First-principles data

SevenNet-l3i5 (machine-learned potential) gives Rb3Ta2NbO9 (space group P-3m1) a volume per atom of 13.6 Å3/atom.
MACE-MPA-0 (machine-learned potential) predicts that Mg2Cd6S3Se5 (space group Cm) (-1% biaxial strain in the (001) plane) has a volume per atom of 27.7 Å3/atom.